Crystal, Symmetry, Method, Formation energy [eV/atom]
Hf6MnZn5 intermetallic, "Immm, #71", r2SCAN, -0.2
CaLaZn intermetallic, "I4mm, #107", r2SCAN, -0.2
Sc6Bi3As2Te, "C2/m, #12", r2SCAN, -1.2
V3Rh2Ir3 intermetallic, "Immm, #71", r2SCAN, -0.5
LiCuF3 (lithium copper fluoride), "Cc, #9", r2SCAN+U, -2.4
Rb4U3PuO12, C2/m, r2SCAN+U, -3.1
SrZnGe (strontium zinc germanide), "P63/mmc, #194", r2SCAN, -0.6
KAsF6, "R-3, #148", r2SCAN, -2.6
Pd8InSb2 (palladium indium antimonide), "C2/m, #12", r2SCAN, -0.4
Zr3Pd12Ag intermetallic, "P4/mmm, #123", r2SCAN, -0.7
Mn3Cr3V2O16 (manganese chromium vanadium oxide), "P1, #1", r2SCAN+U, -2.0
Li2ZrTiRh2Sn2, P-4m2, r2SCAN, -0.8
NaTcF6 (sodium technetium fluoride), "P312, #149", r2SCAN, -2.5
C5H18Cl3N5O3RuS, "P21, #4", r2SCAN+rVV10, -0.5
Y8P3SeS4, "R-3m, #166", r2SCAN, -2.1
CsMnPO4, Pna21, r2SCAN+U, -2.5